First-principles data

compound; space group; theory; cell volume per atom [Å³/atom]
LaLuScAlO6; R3; r2SCAN meta-GGA; 12.7